First-principles data

With r²SCAN on a learned potential's paths, we obtain for nitrogen vacancy migration in gallium aluminum nitride (GaAlN2) in Pmc2_1 (ion charge: -3, path: the easiest that leads in all three directions) an energy barrier for 3D migration of 3.06 eV.

Calculations on O vacancy in BaZrO3 in R-3c with hybrid DFT (HSE06) (remark: further charges may be stable) yield a double donor level (+2/+1) above E_v of 3.28 eV, a double donor level (+2/+1) below E_c of 1.42 eV, a donor level (+1/0) above E_v of 4.23 eV and a donor level (+1/0) below E_c of 0.47 eV.

Calculations on the (0 0 1) face of manganese chromium fluoride (MnCrF4) in P2_1/c (outermost layer F, subsurface F and MnCr) with r²SCAN+U yield a computed E_g(surface) of 2.17 eV.

With r²SCAN with HSE06 band edges, we obtain for an oxygen vacancy defect in wolframite-type GaTaO4 (on the 4g position, fractional coordinates 0.23, 0.11, 0.92) a transition level (+2/0) above E_v of 3.61 eV, a transition level (+2/0) below E_c of 1.53 eV, an acceptor level (0/−1) above E_v of 4.73 eV, an acceptor level (0/−1) below E_c of 0.41 eV, a double acceptor level (−1/−2) above E_v of 4.84 eV and a double acceptor level (−1/−2) below E_c of 0.30 eV.

With DFT (r2SCAN), we obtain for a neutral molybdenum vacancy defect in W-Mo compound WMo3 in Fm-3m (4b lattice site, (x, y, z) = (0.5, 0.5, 0.5), Mo-rich chemical potential limit) a formation energy E_f of 3.13 eV.

With DFT (r2SCAN), we obtain for the (0001) surface of Hf5Al3N in P63/mcm (ending in half a plane of Hf2N over Hf3Al3) an E_vac − E_F of 3.65 eV.

Calculations on the (01-15) face of magnesium zinc oxide (Mg3ZnO4) in R-3m (outermost layer half a plane of Zn, subsurface O) with DFT (r2SCAN) yield a surface energy σ of 1.41 J m⁻².

Calculations on a carbon-for-oxygen substitution in calcium tungsten oxide (Ca3WO6) in R-3 (18f site at (0.03, 0.19, 0.4)) with r²SCAN with HSE06 band edges (remark: further charges may be stable) yield a transition level (+4/+2) above E_v of 2.27 eV, a transition level (+4/+2) below E_c of 2.60 eV, a double donor level (+2/+1) above E_v of 2.79 eV, a double donor level (+2/+1) below E_c of 2.09 eV, a transition level (+1/−1) above E_v of 3.40 eV and a transition level (+1/−1) below E_c of 1.47 eV.

With hybrid DFT (HSE06), we obtain for a lanthanum-for-barium substitution in Ba2MgB6O12 in R-3 a transition level (+1/−1) above E_v of 5.47 eV, a transition level (+1/−1) below E_c of 1.72 eV, a transition level (−1/−3) above E_v of 6.21 eV and a transition level (−1/−3) below E_c of 0.98 eV.

With DFT (r2SCAN), we obtain for the (1 0 0) face of tantalum nickel boride (TaNiB) in Cmcm (outermost layer TaNiB, subsurface TaNiB) a change in distance of the outermost B atoms from the slab midplane on relaxation of -0.10 Å, a change in distance of the outermost Ta atoms from the slab midplane on relaxation of -0.08 Å and a change in distance of the outermost Ni atoms from the slab midplane on relaxation of -0.13 Å.

With hybrid DFT (HSE06), we obtain for a silicon-for-gallium substitution in barium gallium tin hydride (BaGaSnH) in P3m1 a donor level (+1/0) above E_v of 0.82 eV and a donor level (+1/0) below E_c of 0.00 eV.

With DFT (r2SCAN), we obtain for the complex formed by an indium-for-zinc substitution and an aluminum-for-zinc substitution in zinc oxide (ZnO) a binding energy of the complex for Al_Zn^{•} + In_Zn^{•} -> (Al_Zn–In_Zn)^{••} (positive if bound) of -0.46 eV.

Calculations on a chromium-for-magnesium substitution in MgZnTeSe in R3m with r²SCAN+rVV10 with HSE06 band edges yield a donor level (+1/0) above E_v of 0.28 eV, a donor level (+1/0) below E_c of 2.26 eV, an acceptor level (0/−1) above E_v of 1.52 eV and an acceptor level (0/−1) below E_c of 1.02 eV.

With DFT (r2SCAN), we obtain for lanthanum tungsten oxide (La2W3O12) in C2/c a volume of 15.2 Å^3/atom.

With hybrid DFT (HSE06), we obtain for the NH4BePO4(1 0 0) surface in Pna2_1 (outermost layer half a plane of H, subsurface half a plane of N2H4O2, half a plane of H and Be, from the bulk band edges) an electron affinity of -0.33 eV.

With hybrid DFT (HSE06), we obtain for the AgAlTeSe(1 1 0) surface in Cc (outermost layer Se, subsurface Al, from the bulk band edges) an ionisation energy of 6.01 eV.

With DFT (r2SCAN), we obtain for the (100) surface of In in Fm-3m (ending in In over In) a change in distance of the outermost In atoms from the slab midplane on relaxation of -0.12 Å.

With r²SCAN with HSE06 band edges, we obtain for V on In's site in BiInO3 in Pna21 (in the growth that favours it most) a defect formation energy at mid-gap of 1.17 eV.

Calculations on a lanthanum-on-copper antisite in lanthanum copper selenide (LaCuSe2) in P2_1/c (growth conditions most conducive to defect formation) with r²SCAN with HSE06 band edges yield a defect formation energy at mid-gap of 3.55 eV.

With hybrid DFT (HSE06), we obtain for the (0001) face of thallium dysprosium telluride (TlDyTe2) in R-3m (outermost layer half a plane of Tl, subsurface Te, from the bulk band edges) (remark: 4f levels left out) an electron affinity of 2.37 eV.

Calculations on an aluminum-for-zinc substitution in magnesium zinc selenide (MgZn3Se4) in I-42m (Wyckoff 2b, (x, y, z) = (0, 0, 0.5)) with hybrid DFT (HSE06) yield a donor level (+1/0) above E_v of 2.65 eV and a donor level (+1/0) below E_c of 0.03 eV.

With DFT (r2SCAN), we obtain for the (2 0 1) face of barium iridium oxide (Ba7Ir6O19) in C2/m (outermost layer BaO, subsurface Ir, from the bulk band edges) an ionisation energy of 3.59 eV.

With DFT (r2SCAN), we obtain for the (001) surface of Ca5Mg4Rh4 in I4/m (ending in Ca5Mg4Rh4 over Ca5Mg4Rh4) a direction-averaged surface stress (tensile positive) of 0.9 N/m.

Calculations on the (0001) face of La-Mg-Ni compound LaMg2Ni9 in R-3m (outermost layer half a plane of Ni, subsurface Mg) with DFT (r2SCAN) yield a change in distance of the outermost Ni atoms from the slab midplane on relaxation of -0.09 Å.

With hybrid DFT (HSE06), we obtain for a magnesium-on-silver antisite in Ag2MgSiS4 in I-4 (at (0, 0, 0), Wyckoff 2a) a donor level (+1/0) above E_v of 2.87 eV and a donor level (+1/0) below E_c of 0.06 eV.

Calculations on the Cd4OS3(1 0 0) surface in Pmn2_1 (outermost layer Cd, subsurface 2 S, from the bulk band edges) with DFT (r2SCAN) yield an ionisation energy of 6.51 eV.

With r²SCAN+rVV10, we obtain for the (100) surface of CsSbS2 in P21/c (ending in Cs over S) a direction-averaged surface stress (tensile positive) of 0.3 N/m.

With r²SCAN with HSE06 band edges, we obtain for a selenium-for-bromine substitution in Y3O4Br in Cmcm a donor level (+1/0) above E_v of 0.86 eV, a donor level (+1/0) below E_c of 4.92 eV, an acceptor level (0/−1) above E_v of 1.98 eV and an acceptor level (0/−1) below E_c of 3.80 eV.

With r²SCAN with HSE06 band edges, we obtain for an aluminum-on-sulfur antisite in CuAu-ordered CuAlS2 a number of unpaired electrons in the +1 charge state of 0.00, a number of unpaired electrons in the 0 charge state of 1 and a number of unpaired electrons in the -1 charge state of 0.00.

Calculations on a neodymium vacancy defect in NdOCl in P4/nmm (growth conditions most conducive to defect formation) with r²SCAN with HSE06 band edges yield an E_form at the VBM (q = +3) of 1.99 eV, an E_form at the VBM (q = +2) of 2.73 eV, an E_form at the VBM (q = +1) of 3.69 eV, an E_form at the VBM (q = 0) of 5.61 eV, an E_form at the VBM (q = -1) of 7.23 eV and an E_form at the VBM (q = -2) of 8.81 eV.

With r²SCAN with HSE06 band edges, we obtain for a carbon-for-nitrogen substitution in rock-salt AlN (growth conditions most conducive to defect formation) (remark: further charges may be stable) a defect formation energy at mid-gap of 0.37 eV.

With r²SCAN+rVV10, we obtain for the C12H10MgO5S(0 2 1) surface in C2/c (outermost layer 2 H, subsurface half a plane of H2O2 and C2HO) a surface energy σ of 0.25 J m⁻².